We ran r2SCAN meta-GGA on Hf3Ti3C4Bi2 (P3m1) and found that its formation enthalpy is -0.79 eV/atom.

We ran r2SCAN meta-GGA on the (0 0 1) facet of VZnBiCaO6 (P21) (remark: may be polar) and found that its E_surf is 1.06 J/m2.

We ran HSE06 hybrid DFT on Hf7Li8N12 (C2/m) and found that its calculated E_g (direct) is 2.68 eV and its calculated energy gap including spin-orbit interaction is 2.14 eV.

We ran HSE06 hybrid DFT on Ho15Ga29Sb (Cm) (remark: 4f moments left out) and found that its magnetic moment is 0.00 Bohr magnetons per atom.